Calculated properties

## In₂GaAlP₂As₂ (space group P1)
PET-OMat-S (machine-learned potential) results
E − E(Pm order, 62% unlike pairs): 1.251 meV atom⁻¹